transition-state theory on RPBE//r²SCAN+rVV10 predicts that the etch step (*O)SiCl3 + Cl2(g) → *OCl + SiCl4(g) (Cl2 breaking the last Si-O back bond; once the site has reacted with 2 HCl) on Cl-terminated α-cristobalite SiO2(101) (4.9 Cl nm⁻²) (simulation cell of 1.63 nm²) (remark: r2SCAN+rVV10 missed its lab check on barriers; a lower path may exist; this method's largest rise lies between other states) has a log10 reaction rate (s⁻¹ per free site, from gas, 1 Torr, 25 °C) of -40.0, a log10 reaction rate (s⁻¹ per free site, from gas, 1 Torr, 250 °C) of -21.9 and a log10 reaction rate (s⁻¹ per free site, from gas, 1 Torr, 600 °C) of -12.1.